Formula	Space group	System	Method	Remark	Result	experimental value
HfSi₇C₈	P3m1	-	SevenNet-l3i5 (machine-learned potential)	-	C44 45.38 GPa; VRH Poisson's ratio 0.309; longitudinal wave speed c_L in a polycrystal 8.335 km/s; shear sound speed (polycrystalline) 4.384 km/s; Debye temperature derived from elastic moduli 652.9 K	-
In₄GaSb₅	Imm2	[010]–[100] shear strain: +2.4%	PBEsol	-	average distance from each atom to its closest neighbor 2.754 angstrom; minimum distance from Ga to its nearest neighbors 2.656 angstrom; maximum first-shell Ga–neighbour separation r_max 2.703 angstrom	-
As₂Sb₂SeTe₅	Pm	-	PBE+D3(BJ)	-	formation enthalpy -0.1 eV atom⁻¹	-
Pt3PdGe2Si2	Pm	-	MACE-MPA-0 (machine-learned potential)	-	V/N 16 Å^3/atom	-
Sc₂InB₂N₅	Immm	-	vdW-DF-cx	-	density of states within about 0.2 eV of the Fermi energy 0.105 states/eV per atom	-
Ca5Cr2Sb6	Pbam	-	PBE	-	formation enthalpy -0.6 eV atom⁻¹	-
TiCo₆Ge₆	P6/mmm	ε_biax = +2% in the (112̄0) plane	PBEsol	-	(112̄0) out-of-plane strain -1.299 %	-
Al₅BAs₆	P3m1	-	HSE06	-	calculated E_g (direct) 0.896 eV	-
In₂AlSb₃	I4̄m2	ε_biax = +1% in the (001) plane	PBEsol	-	V/N 33 Å^3/atom	-
NaHgP	P6₃mc	-	PET-MAD-S 1.6 (machine-learned potential)	without LO-TO splitting	maximum zone-center phonon frequency (no LO-TO splitting) 223 cm^-1	-
YPb₂TaO₆	Amm2	-	PET-OMAD-S (machine-learned potential)	-	V/N 15 Å^3/atom	-
GaN	P6̄m2	-	r²SCAN+rVV10	-	bulk modulus K 101 GPa	GaN (hexagonal, P63mc): bulk modulus = 188 GPa
AuGaNBr	R3m	at the lattice parameters of AuGaNCl	r2SCAN	-	average distance from each atom to its closest neighbor 2.363 angstrom; ⟨d⟩ from the Br site to its 6 NNs 2.875 angstrom	-
HgF	F-43m	-	LDA	-	density of states within about 0.2 eV of the Fermi energy 0.398 states/eV per atom; ⟨v_F⟩ 6.091 10⁵ m/s	-
RbAuSe	Cmcm	+4.5% shear strain between [001] and [010]	PBE	without LO-TO splitting	maximum zone-center phonon frequency (no LO-TO splitting) 223 cm^-1	-
In₂GaN₃	I4̄m2	-	PBE	-	mass density 6.490 g/cc; average distance from each atom to its closest neighbor 2.090 angstrom; unit-cell edge length a 3.441 angstrom; unit-cell parameter c 14.75 angstrom; ⟨d⟩ from the N site to its 4 NNs 2.117 angstrom	-